First-principles data

r²SCAN+rVV10 run on RaSb2F12 (space group C2) finished: electron mass within layers = 0.84 m_e, electron density of states mass = 0.81 m_e, effective density of conduction states at 300 K = 1.8e+19 per cm³, distance to the next conduction band = 0.75 eV, hole density of states mass = 32 m_e, effective density of valence states at 300 K = 4.5e+21 per cm³
r²SCAN+rVV10 run on triclinic magnesium scandium chloride (Mg₂ScCl₆) (space group P1̄) finished: electron mass within layers = 6.0 m_e, electron density of states mass = 7.8 m_e, effective density of conduction states at 300 K = 5.5e+20 per cm³, distance to the next conduction band of its spin = 0.11 eV, distance to the conduction bottom of the other spin = 0.11 eV, hole mass = 9.6 m_e
r²SCAN+rVV10 run on monoclinic niobium oxide diiodide (space group C2) finished: electron mass within layers = 0.59 m_e, electron density of states mass = 2.1 m_e, effective density of conduction states at 300 K = 7.5e+19 per cm³, distance to the next conduction band = 0.24 eV, hole mass = 2.5 m_e, hole mass within layers = 2.2 m_e
r²SCAN+rVV10 run on monoclinic Br₄KOTa (space group C2) finished: electron mass within layers = 1.2 m_e, electron density of states mass = 4.3 m_e, effective density of conduction states at 300 K = 2.2e+20 per cm³, distance to the next conduction band = 0.35 eV, hole mass = 1.9 m_e, hole mass within layers = 1.4 m_e